TiFeCo intermetallic (Imma, orthorhombic), (011) face by r²SCAN → surface energy 2.60 J/m2
TaO (Pm-3m), (111) surface by GGA-PBEsol → surface energy 2.43 J/m2
ZrWCo₄ intermetallic (F4̄3m, cubic), (210) face by r²SCAN → surface energy 2.73 J/m2
Ag₂CdSi₂P₄(121) slab (I4̄, tetragonal) by r2SCAN+rVV10 (remark: perhaps lowered by a distortion) → surface energy 0.75 J/m2
Pd7Al (Fm-3m), (110) surface by r²SCAN → surface energy 1.74 J/m2
KTl₃Cr₂V₂Cl₁₀F₂(001) slab (P1, triclinic) by r²SCAN (remark: may be polar) → surface energy 0.39 J/m2
iron rhenium oxide FeReO₅ (Cc, monoclinic), (110) face by r2SCAN+U+rVV10 (remark: perhaps lowered by a distortion) → surface energy 0.48 J/m2
Au4Zn (C2/m), (201) surface by r²SCAN → surface energy 0.95 J/m2
hafnium tantalum zinc carbide HfTa₂ZnC₂ (P6₃/mmc, hexagonal), (202̄1) face by r²SCAN (remark: perhaps lowered by a distortion) → surface energy 2.29 J/m2
La₃Ni₂RuAl₃ intermetallic (P6̄2m, hexagonal), (213̄1) face, no spin by r²SCAN → surface energy 1.12 J/m2
strontium tantalum fluoride SrTaF₇ (P2₁/m, monoclinic), (101̄) face by r²SCAN → surface energy 0.36 J/m2
calcium zirconium oxide Ca₆ZrO₈ (Fm3̄m, cubic), (111) face by r²SCAN → surface energy 1.58 J/m2